DFT results

At the r2SCAN+D3(BJ)-ATM+SOC level, monoclinic C6Br6 in P2_1/c ((100)-plane biaxial strain: +1.5%) shows a hole mass (harmonic mean over directions) of 2.344 m_e.
At the r2SCAN+rVV10 level, triclinic Zn2HgSe3 in P1 shows a hole mass (harmonic mean over directions) of 0.480 m_e.
According to AM05, tetragonal AgCuBi2O2Se2 in P-4m2 (remark: doubtful: the gap is so narrow that the bands may be inverted) has a hole mass (harmonic mean over directions) of 0.457 m_e.
According to MVS, CsIrS2 in R3m has a hole mass (harmonic mean over directions) of 1.085 m_e.
According to DFT-r2SCAN, Cs2HgSe2 in C2/m (-1.2% biaxial strain in the (001) plane) (remark: doubtful) has a hole mass (harmonic mean over directions) of 0.850 m_e and a mean in-plane stress, positive in tension of -0.306 GPa.
According to r2SCAN+D3(BJ), C3H3ClN2O3 in P21/m (remark: doubtful) has a hole mass (harmonic mean over directions) of 3.508 m_e.
According to DFT-r2SCAN, orthorhombic TeSeO4 in Ima2 ((100)-plane biaxial strain: -3%) has a hole mass (harmonic mean over directions) of 1.417 m_e, an energy relative to the unstrained cell of 8.030 meV/atom and a mean in-plane stress, positive in tension of -2.595 GPa.
According to GFN1-xTB (tight binding), orthorhombic Cu4CdHgI8 in Amm2 has a hole mass (harmonic mean over directions) of 1.012 m_e, a shear modulus (Hill average) of 11.39 GPa, a Young's modulus (Hill average) of 28.71 GPa, a Poisson's ratio (Hill average) of 0.261 and a longitudinal speed of sound in a polycrystal of 2.495 km/s.
At the DFT-PBEsol level, BaSr3O3 in Imm2 (remark: doubtful: the gap is so narrow that the bands may be inverted) shows a hole mass (harmonic mean over directions) of 0.463 m_e.
According to LDA (VWN), cubic perovskite PbHfO3 (remark: doubtful) has a hole mass (harmonic mean over directions) of 0.467 m_e.
According to vdW-DF3-opt1, orthorhombic SrS3 in Aea2 ((001)-plane biaxial strain: +1.2%) has a hole mass (harmonic mean over directions) of 0.742 m_e.
According to DFT-PBEsol, tetragonal SrSnO3 in I4/mcm (-3.6% uniaxial strain along [110]) (remark: doubtful) has a hole mass (harmonic mean over directions) of 1.554 m_e.
At the HLE17 level, spinel CdGa2O4 in Fd-3m (at 4 GPa) (remark: doubtful) shows a hole mass (harmonic mean over directions) of 1.682 m_e.
At the DFT-r2SCAN level, TiZrO4 in C2/m (+1.5% uniaxial strain along [001]) shows a hole mass (harmonic mean over directions) of 2.485 m_e, a median energy of the optical transitions of 7.344 eV, an energy relative to the unstrained cell of 1.514 meV/atom and a uniaxial stress, positive in tension of 2.593 GPa.
At the DFT-PBEsol level, monoclinic AgBi2S3Cl in P2_1/m ((001)-plane biaxial strain: +1%) (remark: doubtful) shows a hole mass (harmonic mean over directions) of 0.471 m_e.
According to DFT-PBEsol, tetragonal AlSiTaO6 in P4_2nm has a hole mass (harmonic mean over directions) of 1.683 m_e.